DFT results

Crystal	Symmetry	Method	Result
Fr2CeAg2Te4	C2/m	r²SCAN+rVV10	electrons per atom (filled shells, Ag 4d) 9.9; band centre from the valence band top (filled shells, Ag 4d) -3.98 eV; electrons per atom (filled shells, Ce 5d) 2.2; electrons per atom (filled shells, Ce 4f) 1.1; band centre from the valence band top (filled shells, Ce 4f) -0.89 eV; electrons per atom (filled shells, Te 5s) 1.8
Pd2Sn8Sb	P1	r²SCAN	electrons per atom (filled shells, Sb 5s) 1.7; band centre from the Fermi level (filled shells, Sb 5s) -9.15 eV; electrons per atom (filled shells, Sb 5p) 3.2; band centre from the Fermi level (filled shells, Sb 5p) -2.96 eV
Hf6ZnAl	P4/mmm	r²SCAN	electrons per atom (filled shells, Hf 5d) 3.2; band centre from the Fermi level (filled shells, Hf 5d) -1.66 eV; electrons per atom (filled shells, Zn 3d) 9.9; band centre from the Fermi level (filled shells, Zn 3d) -6.99 eV; electrons per atom (filled shells, Al 3p) 2.5; band centre from the Fermi level (filled shells, Al 3p) -2.55 eV
Ca3Rh3Si2	Pnma	r²SCAN	electrons per atom (filled shells, Rh 4d) 8.7; band centre from the Fermi level (filled shells, Rh 4d) -2.41 eV; electrons per atom (filled shells, Si 3p) 3.1; band centre from the Fermi level (filled shells, Si 3p) -3.30 eV
La3ScO	Pm-3m	r²SCAN+rVV10	electrons per atom (filled shells, O 2p) 4.7; band centre from the Fermi level (filled shells, O 2p) -4.91 eV
ErAgTe2	P-421m	r²SCAN+rVV10	electrons per atom (filled shells, Ag 4d) 9.9; band centre from the valence band top (filled shells, Ag 4d) -4.18 eV; electrons per atom (filled shells, Er 5d) 2.0; electrons per atom (filled shells, Te 5s) 1.7; band centre from the valence band top (filled shells, Te 5s) -11.18 eV; electrons per atom (filled shells, Te 5p) 4.6
C30H28CuN8O6S2	P-1	r²SCAN+rVV10	electrons per atom (filled shells, N 2p) 3.2; band centre from the valence band top (filled shells, N 2p) -5.34 eV; electrons per atom (filled shells, H 1s) 0.7; band centre from the valence band top (filled shells, H 1s) -6.07 eV; electrons per atom (filled shells, S 3p) 4.3; band centre from the valence band top (filled shells, S 3p) -1.69 eV
MgPd3B	C2	r²SCAN	electrons per atom (filled shells, Pd 4d) 9.3; band centre from the Fermi level (filled shells, Pd 4d) -3.39 eV; electrons per atom (filled shells, B 2p) 2.5; band centre from the Fermi level (filled shells, B 2p) -4.44 eV
Ti4IrGa	C2/m	r²SCAN	electrons per atom (filled shells, Ga 4p) 2.7; band centre from the Fermi level (filled shells, Ga 4p) -2.91 eV
MnSbO4	I41md	r²SCAN+U	electrons per atom (filled shells, O 2p) 5.1; band centre from the Fermi level (filled shells, O 2p) -4.00 eV
CoMn2SiO4	Cm	r²SCAN+U	electrons per atom (filled shells, O 2p) 5.2; band centre from the valence band top (filled shells, O 2p) -5.95 eV
Tl3Nd2AcTe6	C2/m	r²SCAN+rVV10	electrons per atom (filled shells, Tl 6s) 1.9; band centre from the valence band top (filled shells, Tl 6s) -5.07 eV; electrons per atom (filled shells, Tl 6p) 1.0; electrons per atom (filled shells, Nd 5d) 1.9; electrons per atom (filled shells, Ac 6d) 1.9; electrons per atom (filled shells, Ac 5f) 0.4
CsKSiTeSe2	P-1	r²SCAN+rVV10	electrons per atom (filled shells, Cs 5p) 6.0; band centre from the valence band top (filled shells, Cs 5p) -7.97 eV; electrons per atom (filled shells, K 3p) 6.0; band centre from the valence band top (filled shells, K 3p) -13.47 eV; electrons per atom (filled shells, Si 3p) 2.4; electrons per atom (filled shells, Te 5s) 1.8
C12H8Cu2N4S3	P2/c	r²SCAN+rVV10	electrons per atom (filled shells, H 1s) 0.6; band centre from the valence band top (filled shells, H 1s) -7.30 eV; electrons per atom (filled shells, S 3p) 4.1; band centre from the valence band top (filled shells, S 3p) -4.32 eV
Ca4Ga3Si	Pmm2	r²SCAN	electrons per atom (filled shells, Ga 4s) 1.4; band centre from the Fermi level (filled shells, Ga 4s) -6.01 eV; electrons per atom (filled shells, Ga 4p) 2.9; band centre from the Fermi level (filled shells, Ga 4p) -1.72 eV; electrons per atom (filled shells, Si 3p) 3.7; band centre from the Fermi level (filled shells, Si 3p) -2.02 eV
Sr2InSnSe5	Cmc21	r²SCAN+rVV10	electrons per atom (filled shells, Se 4p) 4.9; band centre from the Fermi level (filled shells, Se 4p) -2.68 eV